Calculated properties

We ran PBEsol on HSE06 geometries on the Fe-N pair (Fe_Ga–N_i) in gallium(III) nitride (charge 0, spin 2, about Cs symmetry, nucleus: Ga with 4 N at 1.94 to 1.96 Å, 3.16 Å from the atom with the most spin, mean of 2 alike) and found that its CQ(⁶⁹Ga) is -4.23 MHz and its ∫(ρ↑ − ρ↓) dV over the atom's Voronoi cell is 0.014 electrons.
We ran DD-PBE0 on HSE06 geometries on Ga on Hf's site next to Ga on Hf's site in HfZrO4 (space group Pc) (polar orthorhombic phase, Hf and Zr in alternate (001) planes, charge -1, spin 1/2, about C1 symmetry, nucleus: Ga with 6 O at 1.90 to 2.16 Å, part of the defect, 1.9 Å from the atom with the most spin) (remark: this charge is never the stable one) and found that its CQ(⁶⁹Ga) is -19.2 MHz and its ∫(ρ↑ − ρ↓) dV over the atom's Voronoi cell is -0.010 electrons.
When the Hf-vacancy pair (Hf_Ga–Va_Ga) in monoclinic gallia (charge 0, spin 1, on the Ga site with 4 O at a mean 1.84 Å and the Ga site with 4 O at a mean 1.84 Å, about C2h symmetry, nucleus: Ga with 4 O at 1.82 to 1.86 Å, 4.28 Å from the atom with the most spin, mean of 2 alike) is calculated with DD-PBE0 on HSE06 geometries, the CQ(⁶⁹Ga) is 15.5 MHz and the ∫(ρ↑ − ρ↓) dV over the atom's Voronoi cell is 0.000 electrons.